{"formula": "O diffusion in bulk W", "xc": "RPBE", "remark": "the same calculation in r2SCAN missed its lab check", "migration barrier of the interstitial O [eV]": 0.21}
{"formula": "O diffusion along the Σ5 (001) twist grain boundary in bcc Mo", "xc": "r2SCAN", "remark": "this method missed its lab check", "migration barrier of the interstitial O (along [310]) [eV]": 1.06, "migration barrier of the interstitial O (along [-130]) [eV]": 1.06}
{"formula": "volume diffusion of oxygen in iridium", "xc": "RPBE", "remark": "the same calculation in r2SCAN missed its lab check", "migration barrier of the interstitial O [eV]": 2.21}